| compound | symmetry | system | theory | remark | Fermi contact hyperfine parameter a of ¹¹⁵In [MHz] | ¹¹⁵In dipolar hyperfine coupling T (A∥ = A_iso + 2T) [MHz] |
|---|---|---|---|---|---|---|
| bixbyite indium(III) oxide | No. 206 | Ru_In, charge +1, spin 1, on the In site with 6 O at a mean 2.18 Å, about Ci symmetry, nucleus: In with 6 O at 2.12 to 2.29 Å, 3.34 Å from the atom with the most spin, mean of 2 alike | HSE | the isotropic part lacks core polarization | 71.2 | 3.08 |
| zincblende indium(III) phosphide | - | Se_P–V_P pair, charge +1, spin 1/2, about C1 symmetry, nucleus: In with 3 P at 2.55 to 2.60 Å and 1 In at 3.14 Å, with the most spin | r2SCAN on HSE06 geometries | this charge is never the stable one; the isotropic part lacks core polarization; in a test radical the isotropic part was over 25% off the all-electron value | 1518 | 74.3 |